Simulation summary

Calculations on a surface Cu atom (bonded to 9 Cu, and to Cl of the adsorbate; 0.2 Å above the adsorbate-free surface's top heavy atom; one of 3 alike) beside intact adsorbed InCl3 on bare (111)-oriented copper surface (adsorbed at a surface density of 1.14 × 10¹⁴ per cm²) with r2SCAN ΔSCF on r2SCAN+rVV10 geometries (remark: its lab check passed, but had no case like this; at best metastable, as a reacted form is lower) yield an E_B(Cu 2p3/2) (E_F = 0, calibrated to one experimental line) of 932.46 eV, a Cu 2p3/2 binding energy shift relative to the substrate peak of -0.34 eV, an initial-state component of the Cu 2p3/2 binding energy shift with respect to the substrate line of -0.43 eV and a final-state contribution to the Cu 2p3/2 core-level shift relative to the substrate peak of 0.09 eV. Calculations on a surface Cu atom (bonded to 2 O; 1.1 Å below the adsorbate-free surface's top heavy atom; one of 2 alike) beside reacted AlMe3 (split into CH3Al (on O), CH3 (on O) and CH3CuO (with CuO from the slab, with no bond to the surface)) on bare, unpassivated (111) Cu2O (adsorbed at a surface density of 0.81 × 10¹⁴ per cm²) with HSE06 ΔSCF on r2SCAN+rVV10 geometries (remark: its lab check passed, but had no case like this; another termination may be more stable; the surface is metastable, as it has a lower form; includes a rearrangement of the slab; its calibration, in a metal, may not carry over; other products may be lower; less sure for a transition metal in a compound) yield a Cu 2p3/2 binding energy (referenced to the vacuum level of the adsorbate-free surface, calibrated to one measured line) of 937.63 eV.